[DFT-r2SCAN] Na₃CeSc₂S₆ [C2/m]: conduction-band effective mass along b = 0.81 mₑ, effective electron mass at 9° to the a* axis = 0.86 mₑ, electron effective mass at 9° from the c axis = 1.1 mₑ